Pt2SSe3 (P3m1), Br substituting for Se (site 1 of 3), 16.7% Br
functional: r²SCAN+rVV10
electronic DOS in a window of about ±0.4 eV centered on the Fermi energy: 0.334 states/eV per atom

KAlSeTe (I2$_{1}$2$_{1}$2$_{1}$)
functional: HSE06
calculated electronic band gap: 3.41 eV